We ran PET-OMat-S (machine-learned potential) on I substituting for Te (ITe) (next to 2 Cd and 2 Mg) in ordered Mg<sub>0.75</sub>Cd<sub>0.25</sub>Te (P-4m2) (1 out of 16) and found that its substitutional energy is 0.41 eV. We ran r²SCAN+SOC on a neutral Pd-on-Rh antisite in RhPd3 (Pm-3m) (32-atom cell) and found that its electronic DOS in a window of about ±0.4 eV centered on the Fermi energy is 1.583 states/eV per atom. When Y6RhIn2 (P-62m) is calculated with r2SCAN, the electronic DOS in a window of about ±0.4 eV centered on the Fermi energy is 1.239 states/eV per atom. We ran rVV10 on ordered PtSe<sub>1.2</sub>Te<sub>0.8</sub> (P-3m1) and found that its electronic DOS in a window of about ±0.4 eV centered on the Fermi energy is 0.384 states/eV per atom. We ran r²SCAN+rVV10+SOC on the (001) facet of WYN<sub>3</sub> (Cmcm) (9.0 Å slab) and found that its ionization potential is 6.67 eV. When MgPb2I6 (C2/m) is calculated with r²SCAN+D3(BJ), the conduction-band effective mass is 0.42 mₑ. When In<sub>3</sub>Se (R-3m) is calculated with LDA (remark: doubtful: it includes the strain energy of another functional's geometry), the formation enthalpy is -0.21 eV atom⁻¹. We ran HSE06 on Si substituting for Al (SiAl) in AlIr<sub>2</sub>TaSr (I-4m2) (1 out of 5) and found that its electronic DOS in a window of about ±0.4 eV centered on the Fermi energy is 0.546 states/eV per atom.